beta-LiAsSe2 / r²SCAN / inverse effective dielectric constant (1/ε_∞ − 1/ε_0) for carrier cooling 0.0410
KGeAs [P63mc, hexagonal] / r²SCAN+rVV10 / inverse effective dielectric constant (1/ε_∞ − 1/ε_0) for carrier cooling 0.0221
hexagonal antiperovskite Ba3SbN [P63/mmc, hexagonal] / r²SCAN+rVV10 / inverse effective dielectric constant (1/ε_∞ − 1/ε_0) for carrier cooling 0.0791